| Crystal | Case | Theory | Remark | Result |
|---|---|---|---|---|
| aluminum- and titanium-doped Pca2_1 Hf$_{0.5}$Zr$_{0.5}$O$_{2}$ with the two dopants on 12.5% and 6.25% of the cation sites respectively and 3.12% of the O sites vacant for charge compensation | 0 GPa, one Hf$_{13}$Zr$_{13}$Al$_{4}$Ti$_{2}$O$_{62}$ quasirandom supercell, lowest of the unconstrained ferroelectric switching paths found, 32 formula units | DFT-r2SCAN | not checked against measurements; a more distorted form of the stress-free polar phase is lower | ferroelectric switching barrier 11.5 meV per formula unit |
| wurtzite GaN with Y on 25% of the cation sites | stress-free, one quasi-random Ga36Y12N48 cell, uniform polarization reversal through the layered hexagonal structure | DFT-PBEsol | not checked against measurements | ferroelectric switching barrier 283.6 meV per formula unit; total energy change on polarization reversal with the dopant configuration frozen 8.7 meV per formula unit |
| wurtzite Al$_{0.67}$Sc$_{0.33}$N alloyed with Gd at 16.7% of the cation sites | σ = 0, Al$_{24}$Sc$_{16}$Gd$_{8}$N$_{48}$ SQS (one configuration), homogeneous P reversal, wurtzite → h-BN-like → inverted wurtzite | DFT-PBEsol | not checked against measurements | ferroelectric switching barrier 79.5 meV per formula unit; total energy change on polarization reversal with the dopant configuration frozen -0.2 meV per formula unit |
| polar orthorhombic (Pca21) HfO2 with B on 12.5% of the cation sites and compensating vacancies on 3.12% of the O sites | stress-free, one quasi-random Hf28B4O62 cell, uniform polarization reversal through the tetragonal structure | HSE06 on r²SCAN+rVV10 geometries | not checked against measurements; the tetragonal structure is no minimum here, so the path may pass by others | ferroelectric switching barrier 110.8 meV per formula unit |
| wurtzite Al$_{0.67}$Sc$_{0.33}$N alloyed with Y at 2.08% of the cation sites | σ = 0, Al$_{31}$Sc$_{16}$YN$_{48}$ SQS (one configuration), homogeneous P reversal, wurtzite → h-BN-like → inverted wurtzite | DFT-r2SCAN | not checked against measurements | ferroelectric switching barrier 93.8 meV per formula unit; total energy change on polarization reversal with the dopant configuration frozen 3.8 meV per formula unit |
| HfO$_{2}$ (polar orthorhombic Pca2₁) doped with Ca on 3.12% of the cation sublattice and charge-balanced by vacancies on 1.56% of O sites | zero stress, one Hf$_{31}$CaO$_{63}$ SQS supercell, coherent switching path through the t-phase | DFT-r2SCAN | not checked against measurements | ferroelectric switching barrier 69.9 meV per formula unit; total energy change on polarization reversal with the dopant configuration frozen 16.2 meV per formula unit; switched charge density along c divided by two (P$_{s}$) 47.8 μC/cm2 |
| HfO$_{2}$ (polar orthorhombic Pca2₁) doped with Mg on 3.12% of the cation sublattice and charge-balanced by vacancies on 1.56% of O sites | fully relaxed at zero stress, one Hf$_{31}$MgO$_{63}$ special quasirandom structure, uniform switching path that exchanges the polar and spacer layers | DFT-r2SCAN | not checked against measurements; another path to the same state is lower | ferroelectric switching barrier 73.8 meV per formula unit |
| wurtzite-structure AlN containing 8.33 at.% calcium and 8.33 at.% silicon relative to total cations | (0001) layer under equibiaxial strain of +1%, one Al$_{40}$Ca$_{4}$Si$_{4}$N$_{48}$ special quasi-random cell, domain-wall-free polarity inversion through the h-BN-like layered structure | HSE06 on r²SCAN+rVV10 geometries | not checked against measurements | ferroelectric switching barrier 389.1 meV per formula unit |
| Hf$_{0.5}$Zr$_{0.5}$O$_{2}$ (polar orthorhombic Pca2₁) doped with Ca on 3.12% of the cation sublattice and charge-balanced by vacancies on 1.56% of O sites | (111) thin film, +1% epitaxial strain, one Zr$_{16}$Hf$_{15}$CaO$_{63}$ SQS supercell, lowest unconstrained path found for ferroelectric switching of 32 f.u. | HSE06 on r²SCAN+rVV10 geometries | not checked against measurements | ferroelectric switching barrier 37.5 meV per formula unit |
| Pca21 Y:ZrO$_{2}$ (6.25% Y on the cation sublattice, 1.56% compensating V_O on the O sublattice, dopants filling adjacent (001) cation planes in sequence) | shift-across path via Pbcm (O crosses the cation planes), homogeneous reversal, Zr$_{30}$Y$_{2}$O$_{63}$ cell, zero stress | DFT (LDA) | not checked against measurements | ferroelectric switching barrier 143.9 meV per formula unit; total energy change on polarization reversal with the dopant configuration frozen -0.1 meV per formula unit; switched charge density along c divided by two (P$_{s}$) 72.2 μC/cm2 |
| HfO$_{2}$ (polar orthorhombic Pca2₁) doped with Gd on 6.25% of the cation sublattice and charge-balanced by vacancies on 1.56% of O sites | fully relaxed, one Hf$_{30}$Gd$_{2}$O$_{63}$ SQS, uniform shift-across (SA) switching path through Pbcm, O passing through the cation planes | DFT-r2SCAN | not checked against measurements | ferroelectric switching barrier 171.5 meV per formula unit; total energy change on polarization reversal with the dopant configuration frozen 3.9 meV per formula unit; switched charge density along c divided by two (P$_{s}$) 68.2 μC/cm2 |
| polar orthorhombic (Pca21) Hf0.5Zr0.5O2 with Ga on 6.25% of the cation sites and compensating vacancies on 1.56% of the O sites | (001) film at -1% biaxial strain, one quasi-random Hf15Zr15Ga2O63 cell, uniform polarization reversal with the polar and spacer layers swapping roles | HSE06 on r²SCAN+rVV10 geometries | not checked against measurements | ferroelectric switching barrier 43.1 meV per formula unit |
| wurtzite Al$_{0.75}$Sc$_{0.25}$N alloyed with Lu at 8.33% of the cation sites | σ = 0, Al$_{32}$Sc$_{12}$Lu$_{4}$N$_{48}$ SQS (one configuration), homogeneous P reversal, wurtzite → h-BN-like → inverted wurtzite | HSE06 on r²SCAN+rVV10 geometries | not checked against measurements | ferroelectric switching barrier 110.0 meV per formula unit |
| Hf$_{0.5}$Zr$_{0.5}$O$_{2}$ (polar orthorhombic Pca2₁) doped with Mg on 3.12% of the cation sublattice and charge-balanced by vacancies on 1.56% of O sites | fully relaxed, one Zr$_{16}$Hf$_{15}$MgO$_{63}$ SQS, uniform shift-across (SA) switching path through Pbcm, O passing through the cation planes | DFT (LDA) | not checked against measurements | ferroelectric switching barrier 143.8 meV per formula unit; total energy change on polarization reversal with the dopant configuration frozen 0.4 meV per formula unit; switched charge density along c divided by two (P$_{s}$) 66.0 μC/cm2 |
| polar orthorhombic (Pca21) Hf$_{0.5}$Zr$_{0.5}$O$_{2}$ with Y on 3.12% of the cation sites and Ta on 3.12% of the cation sites | zero stress, one Hf$_{15}$Zr$_{15}$YTaO$_{64}$ SQS supercell, coherent switching path through the t-phase | DFT-PBEsol | not checked against measurements | ferroelectric switching barrier 54.7 meV per formula unit; total energy change on polarization reversal with the dopant configuration frozen -1.0 meV per formula unit; switched charge density along c divided by two (P$_{s}$) 54.1 μC/cm2 |
| wurtzite Al$_{0.75}$Sc$_{0.25}$N in which Zn replaces 2.08% of the cations and O replaces 2.08% of the anions | 0 GPa, one Al$_{35}$Sc$_{12}$ZnN$_{47}$O quasirandom supercell, lowest of the unconstrained ferroelectric switching paths found, 48 formula units | DFT (LDA) | not checked against measurements | ferroelectric switching barrier 75.4 meV per formula unit |